First-principles data

With r2SCAN with half a core hole, we obtain for an O atom (neighbours Ga at 1.83 Å (which has 5 O), In at 2.08 Å (6 O), In at 2.25 Å (6 O)) in a-InGaZnO4 (defect-free, melt-quenched sample 3, broadened by 1 eV, energy scale aligned to the experimental peak of ZnO) (remark: not checked against measurements; a learned potential made the glass) a X-ray absorption cross-section σ at O K-edge peak 1 of 3 of 1.22 Mb, an absolute height of the 2nd of 3 peaks in the oxygen K-edge absorption spectrum of 0.69 Mb and a σ_peak (O K-edge XAS, peak 3 of 3) of 0.69 Mb.